{"formula": "8H-silicon carbide", "sg": "P6_3mc", "case": "P63mc starting geometry (form 1)", "measured": "a = 3.079, c = 20.147 Å (8H); SiC (phase not stated): density 3.21 g/cm³ (300 K)", "xc": "DFT (PBEsol)", "ρ_calc [g/cm^3]": 3.223, "mean nearest-neighbor separation [Å]": 1.885, "length of lattice vector a [Å]": 3.079, "c-axis lattice parameter [Å]": 20.13, "smallest separation between any silicon atom and another atom [Å]": 1.884}
{"formula": "Zr2TaB6", "sg": "R-3m", "xc": "DFT (PBE)", "DOS within ~0.4 eV of E_F [states/eV per atom]": 0.207, "Hill-averaged shear modulus G_H [GPa]": 223.6, "aggregate Young's modulus Y (VRH) [GPa]": 521.7, "highest Γ-point phonon frequency of the simulation cell [cm-1]": 777.3, "excess enthalpy over a mechanical mixture of P6/mmm ZrB2 and P6/mmm TaB2 [meV/atom]": -14.64, "VRH Poisson's ratio": 0.167}
{"formula": "BeZnSe2", "sg": "P-4m2", "xc": "DFT (PBEsol)", "polycrystalline shear wave velocity [km s⁻¹]": 2.782, "Θ_D (elastic) [K]": 342.8}
{"formula": "HfSn3O8", "sg": "Immm", "xc": "HSE06@PBE", "calculated bandgap energy [eV]": 3.49}
{"formula": "sudburyite (PdSb)", "sg": "P63/mmc", "xc": "PBE+rVV10L", "DOS within ~0.2 eV of E_F [states/eV per atom]": 0.450, "average v_F [10⁵ m/s]": 8.214}
{"formula": "Ca2SO", "sg": "P4/mmm", "xc": "DFT (PBE)", "remark": "doubtful: the cell and its end members may not have kept one structure", "excess enthalpy over a mechanical mixture of Fm-3m CaS and Fm-3m CaO [meV/atom]": 263.8}
{"formula": "rock-salt silver(I) bromide", "sg": "Fm-3m", "measured": "formation enthalpy -100.37 kJ/mol (298 K)", "xc": "DFT (r2SCAN)", "formation energy from the elements [eV per atom]": -0.54}
{"formula": "Al2BAs3", "sg": "P3m1", "case": "+2.4% [1-100]/[0001] shear strain", "xc": "GW (G₀W₀@PBE)", "calculated minimum direct band gap [eV]": 1.028}
{"formula": "SrZn5", "sg": "P6/mmm", "xc": "DFT (LDA)", "DOS within ~0.2 eV of E_F [states/eV per atom]": 0.384}
{"formula": "cubic lithium antimonide", "case": "+1.6% [110] uniaxial strain, lateral dimensions fixed", "xc": "PBEsol+D3", "remark": "doubtful", "conduction-band effective mass [m_e]": 0.36}
{"formula": "B2 MgY", "xc": "DFT (PBEsol)", "DOS within ~0.2 eV of E_F [states/eV per atom]": 1.240, "average v_F [10⁵ m/s]": 2.918, "orientationally averaged unscreened plasma frequency [eV]": 3.781, "ρ × λ (directional average) [10⁻¹⁶ Ω m²]": 11.27}
{"formula": "Na4Br3F", "sg": "Pm-3m", "xc": "DFT (PBEsol)", "Θ_D (elastic) [K]": 241.9}